Computed values

Task: estimate the rev-vdW-DF2 result for the ZrTiGe2Si2(110) surface (F222) (4.4 Å film) (remark: doubtful: it includes the strain energy of another functional's geometry).
Answer: surface energy 1.35 J/m²

Q: What does revPBE give for the cubic Ag2O(111) surface (Pn-3m) (5.4 Å film)?
A: The surface energy is 0.46 J/m².

Task: estimate the DFT (PBE) result for the ZnO(110) surface (F-43m) (4.9 Å film).
Answer: surface energy 0.90 J/m²

Q: What does DFT (PBEsol) give for the (010) surface of PtPdGeSi (Pmc21) (18.3 Å film)?
A: The surface energy is 1.75 J/m².

Task: estimate the DFT (PBEsol) result for the Ag2CuSn(100) surface (Pmn21) (7.1 Å film) (remark: doubtful: it includes the strain energy of another functional's geometry).
Answer: surface energy 0.84 J/m²

Q: What does r2SCAN+rVV10 give for the wurtzite GaN(10-10) surface (5.6 Å film) (remark: doubtful: it includes the strain energy of another functional's geometry)?
A: The surface energy is 1.83 J/m².

Q: What does r2SCAN meta-GGA give for the TiTaAl4(010) surface (Amm2) (5.8 Å film)?
A: The surface energy is 1.96 J/m².

Q: What does DFT (PBEsol) give for the (11-20) surface of LaAgF4 (R-3m) (6.2 Å film)?
A: The surface energy is 0.47 J/m².